Computed values

## LaZn2Sb [P4/mmm]
HSE12s results
mean density of states in a window of roughly ±0.2 eV centred on E_F: 0.331 states/eV per atom
average electron speed at the Fermi level: 7.330 10⁵ m/s

## SnGe [C2/m, #12], at p = 8 GPa
GGA-PBEsol results
mean density of states in a window of roughly ±0.2 eV centred on E_F: 0.016 states/eV per atom

## scandium sesquitelluride [C2/c, #15], at p = 4 GPa
rev-vdW-DF2 results
mean density of states in a window of roughly ±0.2 eV centred on E_F: 0.089 states/eV per atom

## HfCuZn2 [F-43m, #216]
optB86b-vdW results
mean density of states in a window of roughly ±0.2 eV centred on E_F: 0.337 states/eV per atom
average electron speed at the Fermi level: 7.042 10⁵ m/s

## ZnGa3 [P-6m2, #187], lattice parameters set to ZnAl3 values
DFT-LDA results
mean density of states in a window of roughly ±0.2 eV centred on E_F: 0.331 states/eV per atom
average electron speed at the Fermi level: 12.49 10⁵ m/s

## Ta8Hg [I4/mmm]
DFT-LDA results
mean density of states in a window of roughly ±0.2 eV centred on E_F: 0.850 states/eV per atom

## α-VIr [Cmmm, #65], -1% axial strain in the [100] direction
GGA-PBEsol results
remark: doubtful: the average over energy may be far from the value at the Fermi level itself, and can even change the other way
mean density of states in a window of roughly ±0.2 eV centred on E_F: 0.663 states/eV per atom

## Ta2VCo2Cu [C2/m, #12]
TASK results
mean density of states in a window of roughly ±0.2 eV centred on E_F: 1.005 states/eV per atom

## Ti2FeIr2CuGa2 [P-4m2]
HSE06 hybrid DFT results
mean density of states in a window of roughly ±0.2 eV centred on E_F: 0.286 states/eV per atom

## Ba2MnZn2As2O2 [I4/mmm, #139]
r2SCAN+rVV10 results
mean density of states in a window of roughly ±0.2 eV centred on E_F: 0.054 states/eV per atom
near-E_F spin polarization: 42.36 %
largest on-site spin moment: 4.163 Bohr magnetons

## B2 PtAl [Pm-3m, #221]
HSE03 results
mean density of states in a window of roughly ±0.2 eV centred on E_F: 0.286 states/eV per atom
average electron speed at the Fermi level: 10.88 10⁵ m/s

## hafnium monoboride [Cmcm, #63]
HSE06 hybrid DFT results
mean density of states in a window of roughly ±0.2 eV centred on E_F: 0.322 states/eV per atom
average electron speed at the Fermi level: 6.613 10⁵ m/s

## HfTi3CN2 [Imm2]
r2SCAN+SOC results
mean density of states in a window of roughly ±0.2 eV centred on E_F: 0.645 states/eV per atom

## SnSeTe [P-3m1, #164], biaxial ε_∥ = +3%, (0001) plane
DFT-LDA results
remark: doubtful
mean density of states in a window of roughly ±0.2 eV centred on E_F: 0.584 states/eV per atom
strain energy: 5.620 meV/atom

## MoPt2 [I4/mmm, #139]
DFT-LDA results
remark: doubtful: the average over energy may be far from the value at the Fermi level itself, and can even change the other way
mean density of states in a window of roughly ±0.2 eV centred on E_F: 0.761 states/eV per atom

## Co4NiAu [P4/mmm]
GGA-PBEsol results
mean density of states in a window of roughly ±0.2 eV centred on E_F: 0.996 states/eV per atom
near-E_F spin polarization: -65.71 %
G_Hill: 91.10 GPa
Hill-averaged Young's modulus: 239.6 GPa
C11: 381.0 GPa
C12: 108.5 GPa

## Y2Co3Al [R-3m]
AM05 results
mean density of states in a window of roughly ±0.2 eV centred on E_F: 1.008 states/eV per atom

## Rh6SnSb [Fm-3m, #225]
DFT-LDA results
mean density of states in a window of roughly ±0.2 eV centred on E_F: 0.965 states/eV per atom

## Bi2Ir [Fm-3m, #225]
GGA-PBEsol results
mean density of states in a window of roughly ±0.2 eV centred on E_F: 0.543 states/eV per atom
average electron speed at the Fermi level: 7.436 10⁵ m/s
G_Hill: 35.65 GPa
Hill-averaged Young's modulus: 96.73 GPa
C11: 189.2 GPa
C12: 74.26 GPa

## HfTaGe4 [C2/m, #12]
r2SCAN+SOC results
mean density of states in a window of roughly ±0.2 eV centred on E_F: 0.408 states/eV per atom

## ZrIrCu [Cmcm, #63]
GGA-PBEsol results
mean density of states in a window of roughly ±0.2 eV centred on E_F: 0.581 states/eV per atom
G_Hill: 69.23 GPa
Hill-averaged Young's modulus: 185.5 GPa
ν_H: 0.340
aggregate compressional wave velocity V_P: 4.879 km/s
transverse elastic wave velocity in the polycrystal: 2.404 km/s

## MgPt2Si [I4/mmm], on the lattice of MgPt2Ga
AM05+SOC results
mean density of states in a window of roughly ±0.2 eV centred on E_F: 0.700 states/eV per atom
average electron speed at the Fermi level: 3.862 10⁵ m/s

## YZr2Rh [P4mm, #99]
r2SCAN meta-GGA results
mean density of states in a window of roughly ±0.2 eV centred on E_F: 1.172 states/eV per atom
average electron speed at the Fermi level: 2.651 10⁵ m/s
isotropically averaged Drude plasma energy: 3.814 eV
intraband plasma energy for polarisation parallel to the basal plane: 4.239 eV
direction-averaged ρλ: 12.23 10⁻¹⁶ Ω m²
basal-plane resistivity scaling figure of merit (ρ_0λ): 9.932 10⁻¹⁶ Ω m²

## BaCrF6 [R-3m], -0.5% biaxial strain in the (0001) plane
GGA-PBEsol results
mean density of states in a window of roughly ±0.2 eV centred on E_F: 0.908 states/eV per atom
near-E_F spin polarization: 100 %
largest on-site spin moment: 1.694 Bohr magnetons
strain energy: 0.232 meV/atom
average in-plane stress (σ_xx + σ_yy)/2 (tensile > 0): -0.647 GPa